Simulation summary

B-doped Σ5 (310)[001] symmetric tilt grain boundary in bcc Mo, solute coverage of 1.27 nm⁻²
functional: GGA-PBEsol
remark: the same calculation in r2SCAN missed its lab check
segregation energy from its most stable site in bulk Mo (negative if bound) (most stable site): -3.42 eV